- Mg$_3$In$_2$GeO$_8$ (space group Cm, #8): LDA CBM effective mass 0.26 m_e
- NaInPI (space group R3m, #160): optB88-vdW CBM effective mass 0.37 m_e
- BaAu2O4 (space group I41/a): r2SCAN (remark: doubtful) CBM effective mass 3.04 m_e
- ordered Sn$_{0.5}$Si$_{0.5}$O$_2$ (space group F-43m, #216): PBE CBM effective mass 0.47 m_e
- Mg3Se2Te (space group P63mc): r2SCAN CBM effective mass 0.22 m_e
- ordered GaP$_{0.5}$As$_{0.5}$ (space group P3m1, #156): PBE CBM effective mass 0.16 m_e
- WMo3Te8 (space group Imm2), -3.6% biaxial strain in the (001) plane: rev-vdW-DF2 CBM effective mass 0.45 m_e
- LiGaSiO$_4$ (space group C2/m, #12): PBEsol CBM effective mass 0.41 m_e
- ordered GeS$_{0.125}$Se$_{0.875}$ (space group Cm, #8), +1.6% biaxial strain in the (001) plane: LDA CBM effective mass 0.26 m_e
- ordered Mg$_{1.5}$Zn$_{1.5}$P$_2$ (space group P-43m, #215): PBE CBM effective mass 0.33 m_e
- SiO$_2$ (space group C222$_1$, #20), -1.5% biaxial strain in the (100) plane: PBEsol CBM effective mass 0.54 m_e [expt.: SiO2 (amorphous): electron mass 0.5 m_e (film, tunnelling effective mass, thermally grown thin oxide, Fowler-Nordheim tunnelling)]
- Pb2ZrTiO6 (space group P4/mmm): PBE (remark: doubtful) CBM effective mass 0.78 m_e
- MgCdGeSiO6 (space group R3): mBJ CBM effective mass 0.39 m_e
- Pb2TiSiO6 (space group Fm-3m): PBE CBM effective mass 1.65 m_e
- Hf2ZrO6 (space group I4/mmm), at 4 GPa: r2SCAN CBM effective mass 1.02 m_e
- Pb$_3$HfZr$_2$O$_9$ (space group P3m1, #156): PBEsol CBM effective mass 0.35 m_e
- MgZnW$_2$O$_8$ (space group P2, #3), +3% biaxial strain in the (001) plane, other dimensions held: r2SCAN CBM effective mass 1.65 m_e
- CdMgSn2O6 (space group R3), -2.4% biaxial strain in the (11-20) plane: r²SCAN+D3(BJ) CBM effective mass 0.25 m_e
- Sc$_3$YGaN$_5$ (space group Cm, #8): PBE CBM effective mass 0.28 m_e
- SnSi2GeO8 (space group P2): PBEsol CBM effective mass 0.29 m_e
- ZnSnO$_3$ (space group R32, #155), at 5 GPa: PBEsol CBM effective mass 0.19 m_e
- paraelectric LiNbO$_3$ (space group R-3c, #167), at 6 GPa: LDA CBM effective mass 0.59 m_e
- ordered Hf$_{0.5}$Zr$_{0.5}$O$_2$ (space group P-4m2, #115), on the lattice of HfTiO4: PBEsol+U (remark: doubtful: the result may have an error that comes from the set-up or the analysis) CBM effective mass 0.87 m_e
- Sr2CP2Cl2 (space group C2/m): PW91 (remark: doubtful) CBM effective mass 3.64 m_e
- SnLa$_2$TiO$_6$ (space group R-3, #148): r2SCAN (remark: doubtful) CBM effective mass 2.61 m_e
- 3C-SiC (space group F-43m, #216), -0.75% uniaxial strain along [110]: r2SCAN CBM effective mass 0.29 m_e [expt.: unstrained SiC (zincblende, F-43m): electron mass 0.31 m_e]
- SnBr$_4$ (space group P2$_1$/c, #14): LAK CBM effective mass 0.67 m_e
- AgBiPCl, two-dimensional crystal, +2% biaxial strain in its plane: PBEsol (remark: doubtful: the gap is so narrow that the bands may be inverted) CBM effective mass 0.17 m_e
- ordered Ge$_{0.5}$Si$_{0.5}$P (space group P3m1, #156), at 1 GPa: GLLB-SC (remark: doubtful) CBM effective mass 0.38 m_e
- Pb$_2$SiO$_4$ (space group I4/mmm, #139): RPBE CBM effective mass 0.34 m_e
- GaAl2N3 (space group Pm): PBE CBM effective mass 0.26 m_e
- ordered W$_{0.5}$Mo$_{0.5}$Se$_2$ (space group P-6m2, #187): rev-vdW-DF2 CBM effective mass 0.53 m_e